Computed values

compound	symmetry	case	functional	remark	highest Γ-point phonon frequency [cm-1]
PdAuIn2	P-3m1	+3% (0001) biaxial strain, out-of-plane dimension fixed	r²SCAN	without LO-TO splitting	180